DFT results

YLa$_2$As$_2$ (P4/mbm, No. 127) by r2SCAN+rVV10 -> E$_f$ -1.44 eV per atom